First-principles data

crystal  space group  system  method  result
mullite-type Bi2Al4O9  -  biaxially strained by -1.5% in the (001) plane  DFT (PBEsol)  longest O bond length in the first coordination shell 2.170 Å; relative change in the (001) interplanar spacing 0.860 %
o-hafnium dioxide  Pca2_1  +1% [100] uniaxial strain  DFT (PBE)  longest O bond length in the first coordination shell 2.296 Å; average lateral strain -0.205 %